Calculated properties

clean (110) facet of W, MoCl5 adsorbed, in-plane cell area 1.13 nm² / r2SCAN+rVV10 (remark: a lower, reacted state exists) / closest Mo···W contact, Mo of the molecule to W of the surface 2.74 angstrom / closest Cl···W contact, Cl of the molecule to W of the surface 2.42 angstrom / relative lengthening of the molecule's most elongated Mo-Cl bond upon adsorption 18 % / adsorbate net charge from Bader analysis -1.73 e